Calculated properties

Within DFT (r2SCAN), a boron interstitial in c-In<sub>2</sub>O<sub>3</sub> (defect charge of +3) is found to have a distance from B to In (the 2nd nearest In) of 2.71 Å and a stretching force constant between B and In (the 2nd nearest In) of 4.8 eV/Å².
A boron-for-phosphorus substitution in zinc-blende InP (defect charge of -2) was studied in DFT (PBEsol), where its distance from B to In (the 4 nearest In) equals 2.26 Å and its stretching force constant between B and In (the 4 nearest In) equals 7.3 eV/Å².